## IrBe in Pm-3m
PBE results
formation energy: -0.55 eV/atom

## NaEuTi₂O₆ in Pmc2₁
r2SCAN results
formation energy: -3.17 eV/atom

## BaIn2O4 in P21/m
PBEsol, Reuss's bound at 300 K results
Reuss bulk modulus at 300 K by PBEsol: 96 GPa

## ThSbN in P4/nmm
r2SCAN results
formation energy: -1.48 eV/atom

## LaCdAsO in P4/nmm
r2SCAN results
formation energy: -2.02 eV/atom

## U₂SiN₄ in I4/mmm
r2SCAN results
density: 11.57 g/cm³
energy above competing phases: 182 meV/atom
cohesive energy: 6.30 eV/atom
states at Fermi level: 0.36 per eV per atom

## Tl₇Sb₆S₁₃ in R-3
r2SCAN results
volume: 26.6 Å³/atom

## Tl₂RhF₆ in I4/mmm
r2SCAN results
volume: 17.2 Å³/atom